DFT-r2SCAN run on Au₃NbSe₄ [P4̄3m] finished: formation energy per atom = -0.38 eV/atom
DFT (LDA) run on α-titanium nitride iodide (remark: doubtful: it includes the strain energy of another functional's geometry) finished: formation energy per atom = -1.57 eV/atom